Calculated properties

According to r2SCAN-D4//ωB97X-D3(BJ), the gas-phase dissociative electron attachment e⁻ + ScEt2(OH) → ScEt(OH) + C2H5⁻ (remark: not checked against measurements) has a 0 K thermochemical threshold energy of 3.07 eV.

According to PBEsol, Sn2 cluster on Rh(111) (lowest-energy geometry found, no chemical reaction with the support) (remark: the same calculation in r2SCAN+rVV10 missed its lab check; the program warned about an electronic state) has a mean adsorption energy per atom relative to free atoms (positive = exothermic) of 5.08 eV.

According to HSE06, Sc on Zr's site next to Ta on Zr's site in monoclinic ZrO2 (space group P21/c) (charge +1, spin 1/2, about C1 symmetry, nucleus: O with 1 Sc at 2.14 Å and 2 Zr at 2.20 to 2.26 Å, with the most spin) has an oxygen-17 hyperfine interaction tensor eigenvalue closest to zero of 79.3 MHz, a principal component of A(¹⁷O) with the second-largest magnitude of 80.2 MHz, an oxygen-17 hyperfine interaction tensor eigenvalue farthest from zero of -290 MHz and a core correction A_1c to the ¹⁷O Fermi-contact hyperfine coupling of 105 MHz.

According to HSE06, a Si vacancy near the interface of SiO2 on the polar faces of 4H-SiC (model 3) (in 4H-SiC, 5.8 Å from interface 1 on the Si face (0001) facing SiO2, bonded to 4 C) (remark: one site in one model; this method missed its lab check) has a -2/-3 CTL referenced to the VBM of amorphous SiO2 of 5.35 eV and a trap depth below the conduction band of amorphous SiO2, -2/-3 transition of 2.12 eV.

At the ωB97X-D3(BJ) level, gaseous SbCl3(NHMe2) (name: trichloro(dimethylamine)antimony) shows a θ_max(Cl–Sb–N) of 169 degrees.

At the PBEsol on r2SCAN+rVV10 geometries level, a free-standing (112) film of 7 cation layers cut from tetragonal (P42/nmc) HfO2 (indexed on a 3.6 × 3.6 × 5.2 Å cell, bare) (remark: not checked against measurements) shows a surface energy per unit area (mean of both faces) of 1.59 J/m^2 and an absolute electrostatic potential energy difference between the vacuum regions on either side of the slab of 0.00 eV.

At the r2SCAN level, an interfacial Si dangling bond with two Si and one Ge neighbours at SiO2 on Si0.5Ge0.5(001) coherently strained to Si (0.8 Å into the Si0.5Ge0.5 from interface 2, total charge 0, reaction: Si• + HCl → Si-Cl + H) (remark: one path at one site in one model; not checked against measurements) shows a reaction energy from isolated reactants to isolated products of 1.15 eV.

At the r2SCAN+rVV10 level, Sc-doped antipolar orthorhombic Pbca ZrO2 with 12.5% Sc on the cation sites and 3.12% charge-compensating O vacancies on the O sites (epitaxial constraint: polar phase (001), biaxial strain +2%, orientation of lowest energy for this phase, 1 SQS, Zr28Sc4O62) (remark: not checked against measurements) shows a smallest pseudocubic lattice constant of 4.975 Å, a b_pc (a_pc ≤ b_pc ≤ c_pc) of 5.165 Å and a longest pseudocubic lattice parameter of 5.336 Å.

According to rev-vdW-DF2, an ordered monolayer of the phosphonic acid C12H24F3O3P (R-PO(OH)2 → RPO3H* + ½ H2, R = 12,12,12-trifluorododecyl) on pristine (110) face of NiAl (molecular coverage 2.89 nm⁻², 1 per periodic cell) (remark: this kind of calculation missed its lab check) has a molecular layer thickness, taken as the vertical distance from the uncoated surface's top atom to the layer's top atom, H not counted of 12.5 Å.

At the rev-vdW-DF2 level, N2O on (CH3)3CN-precovered Mo(110) (2.9 (CH3)3CN/nm²) (surface cell area 1.75 nm²) (remark: an adsorbed state may be short-lived; it may split as it lands) shows a sum of net atomic Bader charges over the adsorbate of -1.52 e, a work function shift upon adsorption of 0.23 eV and a wavenumber of the stiffest harmonic adsorbate mode of 1249 cm-1.

At the LAK on r2SCAN geometries level, an O atom (bonded to 2 In and 2 Zn; 3.06 Å from the defect) at an O vacancy (charge 0; the missing O was bonded to 2 In and 2 Zn; nearest metals Zn at 2.1 Å, Zn at 2.2 Å, In at 2.3 Å, In at 2.6 Å and Zn at 3.3 Å) in amorphous indium zinc oxide with an atomic In:Zn ratio of 1:2 (remark: such values missed their lab check; a learned potential made the glass) shows a ¹⁷O quadrupolar coupling constant C_Q of -1.59 MHz.

At the r2SCAN level, the point defect In_Al in Ti2AlN (space group P63/mmc, no. 194) shows an In Bader charge of -1.18 e, an In site moment, m(In) of 0 Bohr magnetons, a relaxation volume of 5.0 Å3, a minimum In-Ti distance of 2.86 Å and a minimum In-Al distance of 3.03 Å.

At the HSE06-D3(BJ)//r2SCAN+rVV10 level, a neutral Bi atom on Si's site in clean 2-layer Ge/Si(001)-2×1 (2.36 nm² surface cell) (remark: r2SCAN+rVV10 missed its lab check; includes a rearrangement of the surface; its electronic state is in doubt; may include the trapping of the dopant's carrier; the reference's carrier lies at the surface, so it depends on that one's depth) shows a segregation energy from layer 9 to layer 3 (beneath a dimer row), negative if favorable of -0.53 eV.

According to r2SCAN, an O atom (bonded to 2 In and 1 Ga; 3.28 Å from the defect) at an O vacancy holding two H (charge 0; as two H on metals; the missing O was bonded to 2 In and 1 Ga; nearest metals Ga at 1.9 Å, In at 2.0 Å, In at 2.1 Å, In at 3.4 Å and In at 3.8 Å) in amorphous indium gallium oxide with an atomic In:Ga ratio of 2:1 (remark: such values missed their lab check; a learned potential made the glass; the structure isn't a minimum in HSE06; includes a lasting rearrangement of the glass) has a ¹⁷O quadrupolar coupling constant C_Q of 5.44 MHz and a η_Q of 0.70.

According to HSE06 on r2SCAN+rVV10 geometries, layered hexagonal AlN doped with 8.33 cat% Y, held flat (in-plane cell vectors of the wurtzite phase's (0001) plane scaled by -1% biaxial strain, one special quasi-random Al44Y4N48 cell) (remark: not checked against measurements) has an E_VBM − E_VBM(wurtzite film), aligned at the anions of 1.21 eV and a conduction band minimum relative to that of the wurtzite film, aligned at the anions of 0.04 eV.

At the r2SCAN ΔSCF level, the point defect Au_Al in w-AlN (charge -2, atom: Al with 4 N at 1.81 to 1.91 Å, 3.1 Å from the defect) (remark: such values missed their lab check, which had only other elements) shows an Al 2p BE shift vs. pristine crystal of -1.18 eV, an Al 2p BE shift due to initial-state effects, relative to the perfect lattice of -1.15 eV and a ΔE_B(Al 2p) due to final-state effects (vs. the pristine host) of -0.03 eV.

At the LC-ωPBE-D3(BJ)/SMD//B3LYP-D4 level, the aqueous cleavage of the Si-O bond of SiF3-OSiH3 (a cluster model of SiO2) by acid hydrolysis with H3O⁺ (no further explicit waters, etchant at 1 mol/L, associative path) (remark: this method missed its lab check; with so few waters the barrier may be far off) shows an activation free energy at 25 °C (largest rise from the reactants or any earlier minimum) of 113.3 kJ mol⁻¹ and a log10(k_Eyring/s⁻¹) per bond at 25 °C with 1 mol/L etchant of -7.1.

According to r2SCAN ΔSCF on r2SCAN+rVV10 geometries, a Cl atom (in ClH2Si; bonded to Si; accepting an H bond from N) of the adsorbed product of the step N-H* + SiH2Cl2 → N-SiH2Cl* + HCl on Si(100)-(2×1):H,NH2 with one of each on every dimer and all NH2 along the same edge of the row (adsorbate coverage of 0.85 per nm²) (remark: not checked against measurements; the product may have lower forms) has an E_B(Cl 2p3/2) − E_B(Cl 2p3/2, Cl bonded to Si in SiH2Cl2 gas) of -2.24 eV, a Cl 2p3/2 BE shift, initial-state part (reference: Cl bonded to Si in gas-phase SiH2Cl2) of -0.75 eV and a final-state relaxation contribution to the Cl 2p3/2 chemical shift from chlorine bonded to silicon in the free SiH2Cl2 molecule of -1.49 eV.

At the r2SCAN+rVV10//rev-vdW-DF2 level, CH3 adsorbed on Al/Sc-terminated Al3Sc(111) precovered with 8.6 CH3 per nm² (1.16 nm² cell) (remark: the same calculation in rev-vdW-DF2 missed its lab check on clean surfaces) shows an energy of adsorption (negative = exothermic) of -1.39 eV and an adsorption energy relative to that on the clean surface (positive = destabilized) of 0.68 eV.

At the r2SCAN level, a Ga atom (bonded to 4 O; 3.26 Å from the defect) at an O vacancy (charge +2; the missing O was bonded to 2 Ga and 2 Zn; nearest metals Zn at 2.1 Å, Ga at 2.5 Å, Zn at 2.5 Å, Ga at 3.3 Å and Ga at 3.3 Å) in amorphous multicomponent oxide with In, Ga and Zn cations in a mole ratio of 1:3:6 (remark: not checked against measurements; a learned potential made the glass; includes a lasting rearrangement of the glass; without the cell's charged background, about 0.2 eV higher per unit of positive charge; with the core hole its sign may differ) shows a Ga 1s BE shift (initial state only) vs. mean Ga BE of the defect-free film of 0.20 eV and a Ga 1s binding energy shift without final-state effects, relative to the same atom in the absence of the defect of -0.31 eV.

According to rev-vdW-DF2, the reaction Pt(MeCp)(CH3)3* → Pt(cyclo[C(CH2)CHCHCHCH])(CH3)3* + H* on Pt(111) (remark: this method missed its lab check) has an activation barrier relative to the adsorbed reactant of 0.82 eV and an E_TS relative to the gas-phase reactant of -0.64 eV.

According to PBEsol, rutile TiO2 with 1 Zn_Ti and 2 H_i per 16-f.u. cell (lowest-energy config. found, stress = 0, SG P1, ideal rutile axes, a ≤ b) (remark: the same calculation in PBEsol on the r2SCAN+rVV10 structure missed its lab check; the rutile cell can't hold a distortion that may lower it) has an electronic contribution to the permittivity along a of 6.73, a clamped-ion permittivity along the b axis of 6.80 and an electronic (ion-clamped) permittivity along c of 8.04.

At the r2SCAN on HSE06 geometries level, Na on Mg's site next to Na on Mg's site in MgO (space group Fm-3m) (charge 0, spin 1, about D2h symmetry, nucleus: Mg with 6 O at 2.07 to 2.20 Å, 4.5 Å from the atom with the most spin, mean of 4 alike) (remark: HSE06, which gave the structure, may spread the hole too far; the isotropic part lacks core polarization) shows an isotropic HFCC of magnesium-25 of 0.55 MHz and an anisotropic ²⁵Mg hyperfine coupling constant b (A∥ = a + 2b) of -0.10 MHz.

According to r2SCAN on HSE06 geometries, the point defect Cr_Hf in ordered Hf0.5Zr0.5O2 (space group Pc, no. 7) (polar orthorhombic phase, Hf and Zr in alternate (001) planes, charge -1, spin 3/2, about C1 symmetry, nucleus: O with 1 Cr at 2.00 Å, 1 Hf at 2.03 Å and 1 Zr at 2.15 Å, 2.0 Å from the atom with the most spin) has a net unpaired spin inside the atomic Voronoi polyhedron of 0.016 electrons.

According to r2SCAN, wurtzite GaN alloyed with Mg and W at 25% and 8.33% of the cation sites, respectively (cell relaxed to zero stress, single Ga32Mg12W4N48 SQS, lowest-energy polarization inversion path found with no imposed uniformity, 48 f.u.) (remark: not checked against measurements) has a polarisation switching barrier of 105.1 meV per formula unit.

According to BEEF-vdW on rev-vdW-DF2 geometries, an ordered monolayer of the carboxylic acid C7H6O2 (R-COOH → RCOO* + ½ H2, R = phenyl) on pristine (100) face of ZrN (molecular coverage 4.77 nm⁻², 2 per periodic cell) (remark: not checked against measurements) has a reaction energy per molecule relative to the uncoated surface and gas-phase molecules (negative = favorable) of -3.08 eV and a substrate work function before coating of 2.71 eV.

At the rev-vdW-DF2 level, the band of the Ga-O stretch of O bonded to Ga and W (mixed with the W-O stretch of O bonded to Ga and W; one mode per cell) at the reacting site after the step O-WF5* + H2O → O-WF4(OH)* + HF (earlier: WF6 binds at O-H and loses F as HF) on amorphous InGaZnO4 surface with 6.9 OH groups per nm² (cell area 1.2 nm²) (remark: such values missed their lab check in r2SCAN+rVV10; one small patch, and a learned potential made the glass; the product may have lower forms; less sure, as it couples to atoms that were held) shows an ω_harm of 440 cm-1.

At the RPBE at r2SCAN's lattice level, a nearest-neighbor Si_C–Sc_Si pair in 4H-SiC (4H polytype, charge +3, Cs symmetry, local vibrational mode: the 2nd highest of 3, mostly of atoms other than the defect's Si, in a phonon gap) (remark: its lab check passed, but had no case like this) shows a harmonic vibrational wavenumber of 688 cm-1.

At the ωB97M-V//ωB97X-D3(BJ) level, the ligand-exchange pathway from TiHBr3 + BH3 to TiH2Br2 + BH2Br in the gas phase (remark: not checked against measurements) shows an enthalpy change of the reaction at 298 K of 100.0 kJ mol⁻¹, a free enthalpy of reaction Δ_rG at 100 °C and 1 bar of 90.9 kJ mol⁻¹, a free enthalpy of reaction Δ_rG at 200 °C and 1 bar of 87.9 kJ mol⁻¹, a free enthalpy of reaction Δ_rG at 300 °C and 1 bar of 84.8 kJ mol⁻¹ and a free enthalpy of reaction Δ_rG at 400 °C and 1 bar of 81.5 kJ mol⁻¹.

According to LC-ωPBE-D3(BJ)/SMD//B3LYP-D4, the aqueous SiH(SiH3)F-H + H2O reaction (Si-H cleavage, Si cluster model) (neat H₂O, associative path, 3 added explicit H₂O) (remark: this method missed its lab check; in ωB97M-V/SMD it lies below a neighboring minimum, so is no barrier from that side) has a ΔG_TS1 vs. isolated reactants (Si–O bond making plus 2 H transfers, T = 25 °C) of 60.3 kJ mol⁻¹.

At the r2SCAN+rVV10 level, the reaction Si-H + HCl → Si-Cl + H2 of one molecule with one Si-H bond in hydrogenated amorphous silicon, with 10% H (modelled as H12Si108) (at one 1.49 Å bond picked for a low transition state, with the attacked Si bonded to H at 1.49, Si at 2.34, Si at 2.36 and Si at 2.37 Å, and the leaving H to 1 Si, at the transition state) (remark: a learned potential made the glass; other bonds change too; the highest of 3 saddles; a higher saddle may lie on the way) shows an atoms-in-molecules (AIM) charge on the Si undergoing attack of -0.11 e, a net Bader charge on the departing H of -0.02 e, a Bader charge q of the Cl from the incoming molecule of -0.76 e and a Bader charge q(H) of the transferred atom of -0.05 e.

According to r2SCAN+rVV10, a CoAl(001)/PbZr0.5Ti0.5O3(001)/CoAl(001) capacitor (P4mm film, Co-terminated electrodes) under short-circuit boundary conditions (17 cation planes thick, ending in PbO, ordered alloy, CsCl-type CoAl strained to fit the film, abrupt single-domain model, at the interface that the polarization points toward) (remark: not checked against measurements) has a surface density of contacts between the film's O and the electrode's Co of 6.3 per nm², a shortest distance from a film oxygen atom to an electrode cobalt atom of 1.99 Å, an average O(film)–Co(electrode) contact distance of 2.07 Å, a surface density of contacts between the film's Pb and the electrode's Co of 6.3 per nm², a shortest distance from a film lead atom to an electrode cobalt atom of 2.36 Å and an average Pb(film)–Co(electrode) contact distance of 2.36 Å.